According to r2SCAN meta-GGA, an In atom (bonded to 6 O; 3.84 Å from the defect) at an O vacancy (charge 0; the missing O was bonded to 2 Ga and 1 Zn; nearest metals Zn at 1.3 Å, Ga at 1.6 Å, Ga at 1.7 Å, Ga at 3.5 Å and In at 3.8 Å) in low-density non-crystalline InGaZnO$_{4}$ (mass density 4.75 g/cm³) (remark: not checked against measurements; a learned potential made the glass; with the core hole its sign may differ) has an initial-state In 1s core-level binding energy shift relative to the In average in the defect-free film of 0.09 eV and a change in the atom's initial-state In 1s binding energy on introducing the defect of -0.02 eV.